Zr8Co2N (space group C2/m), -2.4% uniaxial strain along [010] by SevenNet-0 (machine-learned potential) -> E_strained − E_unstrained 2.439 meV/atom, uniaxial stress σ (positive in tension) -1.746 GPa